{"compound": "Ga₂SnTe", "space_group": "No. 122", "method": "HSE06", "calculated band-gap energy [eV]": 0.69}
{"compound": "ZnPt₇(SO₄)₈", "space_group": "No. 2", "system": "(001) slab", "method": "r2SCAN", "surface energy [J m⁻²]": 0.68}
{"compound": "KNa2BN2", "space_group": "I4/mmm", "method": "r2SCAN", "ΔE_f [eV atom⁻¹]": -0.67}
{"compound": "Ga₃AlN₄", "space_group": "No. 6", "method": "HSE06 with spin-orbit coupling where it matters, over all directions", "electron band mass [mₑ]": 0.24}
{"compound": "MgCdSn2As4", "space_group": "I-4", "method": "the study of doping limits (r2SCAN+rVV10, against HSE06's band edges)", "n-type dopability limit below the conduction-band minimum (CBM) [eV]": -0.45, "E_pin(p-type) − E_VBM [eV]": 0.24, "larger of the n-type and p-type doping limits [eV]": 0.24}
{"compound": "Ta₅Au", "space_group": "No. 65", "method": "r2SCAN", "mean atomic volume [Å³ per atom]": 17.8}
{"compound": "CdGaSbTe", "space_group": "R3m", "method": "r2SCANh", "calculated band-gap energy [eV]": 0.73}
{"compound": "KBaVO₄", "space_group": "No. 62", "method": "HSE06", "calculated direct gap E_g^dir [eV]": 5.66}